Simulation summary

NaAgCaBr₄ (space group Imma, orthorhombic) | HSE06 | calculated energy band gap 4.32 eV